Calculated properties

NaBaP3O9·3H2O in P-1, triclinic by r²SCAN -> modulus of the barium nuclear quadrupole coupling e²Qq/h 21.6 MHz, max. NQR freq. (Ba) 11.1 MHz